Calculated properties

Task: estimate the PBE0 result for Al on Ga's site next to Sn on Ga's site in InGaZnO4 [P2/m] (an ordered alloy).
Answer: E_bind for (Al_Ga–Sn_Ga)^• formed from Al_Ga^× + Sn_Ga^• (energy released on pairing) 0.02 eV

Q: What does DFT-HSE06 give for an Ag–Sn defect pair (Ag_Zn–Sn_Zn) in wurtzite zinc monoxide [P63mc, hexagonal]?
A: The E_bind for (Ag_Zn–Sn_Zn)^•• formed from Ag_Zn^× + Sn_Zn^•• (energy released on pairing) is 0.33 eV and the E_bind for (Ag_Zn–Sn_Zn)^• formed from Ag_Zn′ + Sn_Zn^•• (energy released on pairing) is 1.05 eV.

Task: estimate the DFT-HSE06 result for a Hf–P defect pair (Hf_Ge–P_Ge) in alpha-quartz germanium(IV) oxide (remark: the host may rearrange around Hf_Ge–P_Ge(-1); the host may rearrange around P_Ge(-1)).
Answer: E_bind for (Hf_Ge–P_Ge)′ formed from Hf_Ge^× + P_Ge′ (energy released on pairing) 0.80 eV

Q: What does DFT-HSE06 give for a Ca–Ga defect pair (Ca_Ga–Ga_i) in β-gallium sesquioxide?
A: The E_bind for (Ca_Ga–Ga_i)^•• formed from Ca_Ga′ + Ga_i^••• (energy released on pairing) is 1.62 eV and the E_bind for (Ca_Ga–Ga_i)^× formed from Ca_Ga′ + Ga_i^• (energy released on pairing) is 0.77 eV.

Task: estimate the DFT-r2SCAN result for an O–O defect pair (O_i–O_i) in diamond-cubic germanium [Fd-3m, cubic].
Answer: E_bind for (O_i–O_i)^× formed from O_i^× + O_i^× (energy released on pairing) 0.52 eV

Task: estimate the DFT-HSE06 result for an oxygen divacancy (V_O–V_O) in rhombohedral lanthanum aluminium oxide [R-3c, rhombohedral].
Answer: E_bind for (V_O–V_O)^•••• formed from V_O^•• + V_O^•• (energy released on pairing) -0.19 eV, E_bind for (V_O–V_O)^•• formed from V_O^• + V_O^• (energy released on pairing) 0.06 eV, E_bind for (V_O–V_O)^• formed from V_O^× + V_O^• (energy released on pairing) 0.33 eV and E_bind for (V_O–V_O)^× formed from V_O^× + V_O^× (energy released on pairing) 0.30 eV

Task: estimate the DFT-HSE06 result for a Si–Ta defect pair (Si_Hf–Ta_Hf) in ferroelectric orthorhombic hafnium(IV) oxide (remark: the host may rearrange around Si_Hf–Ta_Hf(+3)).
Answer: E_bind for (Si_Hf–Ta_Hf)^••• formed from Si_Hf^• + Ta_Hf^• + h⁺ (energy released on pairing) 0.25 eV

Task: estimate the DFT-HSE06 result for a Mg–P defect pair (Mg_Si–P_Si) in quartz (silicon(IV) oxide) [P3221, trigonal] (remark: the host may rearrange around Mg_Si(0)).
Answer: E_bind for neutral defects (energy released on pairing) 6.17 eV

Q: What does DFT-HSE06 give for a K–vacancy defect pair (K_Sn–V_O) in romarchite (tin(II) oxide)?
A: The E_bind for (K_Sn–V_O)^• formed from K_Sn′ + V_O^•• (energy released on pairing) is 0.73 eV.

Q: What does DFT-r2SCAN give for a B–H defect pair (B_N–H_i) in h-boron nitride [P63/mmc, hexagonal]?
A: The E_bind for (B_N–H_i)^• formed from B_N^× + H_i^• (energy released on pairing) is 0.68 eV, the E_bind for (B_N–H_i)^× formed from B_N′ + H_i^• (energy released on pairing) is 2.99 eV and the E_bind for (B_N–H_i)′ formed from B_N^× + H_i′ (energy released on pairing) is 2.86 eV.

Task: estimate the DFT-r2SCAN result for a Bi–H defect pair (Bi_Si–H_i) in c-elemental silicon.
Answer: E_bind for (Bi_Si–H_i)^× formed from Bi_Si^• + H_i′ (energy released on pairing) 1.23 eV

Task: estimate the DFT-r2SCAN result for a C–vacancy defect pair (C_As–V_As) in zinc-blende aluminium arsenide [F-43m, cubic].
Answer: E_bind for (C_As–V_As)^•• formed from C_As′ + V_As^••• (energy released on pairing) 1.17 eV, E_bind for (C_As–V_As)^× formed from C_As′ + V_As^• (energy released on pairing) 0.58 eV and E_bind for (C_As–V_As)′′ formed from C_As′ + V_As′ (energy released on pairing) -0.20 eV

Q: What does DFT-HSE06 give for Mg on Al's site next to N on O's site in alpha-Al2O3 [R-3c] (remark: Mg_Al–N_O(+4) can rearrange into a lower defect; Mg_Al–N_O(+4) may not be converged)?
A: The E_bind for (Mg_Al–N_O)^•••• formed from Mg_Al^• + N_O^••• (energy released on pairing) is 1.87 eV.

Q: What does DFT-HSE06 give for interstitial H next to interstitial O in zinc-blende SiGe [F-43m] (an ordered alloy)?
A: The E_bind for Fermi level at the valence band maximum (energy released on pairing) is 0.59 eV, the E_bind for Fermi level in the middle of the gap (energy released on pairing) is 0.48 eV, the E_bind for Fermi level at the conduction band minimum (energy released on pairing) is 0.23 eV and the E_bind for neutral defects (energy released on pairing) is 0.51 eV.

Task: estimate the DFT-HSE06 result for a N–P defect pair (N_C–P_C) in diamond (carbon).
Answer: E_bind for (N_C–P_C)^•• formed from N_C^• + P_C^• (energy released on pairing) -0.74 eV, E_bind for (N_C–P_C)^• formed from N_C^× + P_C^• (energy released on pairing) 0.63 eV and E_bind for (N_C–P_C)^× formed from N_C′ + P_C^• (energy released on pairing) 2.23 eV

Q: What does DFT-r2SCAN give for Be on Ga's site next to Ga on Sb's site in zinc-blende GaSb [F-43m]?
A: The E_bind for (Be_Ga–Ga_Sb)′′′ formed from Be_Ga′ + Ga_Sb′′ (energy released on pairing) is -0.88 eV.